Calculated properties

We ran ωB97X-D3(BJ) on the gas-phase protolysis SnCl2 + N2H4 → Sn(NH2NH)Cl + HCl and found that its interatomic distance R(Sn-N) of the newly created bond in the first product is 2.00 angstrom, its BO_Mayer(Sn–N) of the new bond in product 1 is 1.06, its Hirshfeld charge of Sn in the first product is 0.43 e, its r(H–Cl) for the bond formed in the second product is 1.28 angstrom and its Mayer bond order between the newly bonded H and Cl atoms in the second product is 0.99.
We ran B3LYP-D4/C-PCM on the first transition state in the aqueous cleavage of the Sn-N bond of Sn(OH)3-NHSn(OH)3 (a cluster model of the oxidised surface of a nitride of Sn) by HF (3 further explicit waters, etchant at 1 mol/L, a path on which the metal first binds the new group; at this point: Sn-F forms, Sn-O breaks and H transfer) and found that its length of the Sn–N bond to the leaving group is 2.114 angstrom, its imaginary-mode frequency ν<sub>i</sub> (magnitude) is 94 cm-1, its forming Sn–F bond distance is 2.626 angstrom and its angle of the bond being formed to the leaving-group bond is 73 °.
When gaseous Sn(NEtMe)3⁻ (singlet, anion of: tris(ethylmethylamido)tin) is calculated with ωB97X-D3(BJ), the center-to-ligand Sn-N separation is 2.127 angstrom, the smallest angle subtended at tin by two bonded nitrogen atoms is 91 ° and the maximum N-Sn-N angle is 102 °.
We ran PBE0-D3(BJ) on gaseous Sn(acnac)2 (acnac: 4-methylamino-3-penten-2-onato) and found that its Sn-N bond distance, center to ligand is 2.227 angstrom, its Sn-O bond distance, center to ligand is 2.263 angstrom, its IAO atomic charge at the Sn centre is 0.83 e and its Bader charge of the central Sn atom is 1.35 e.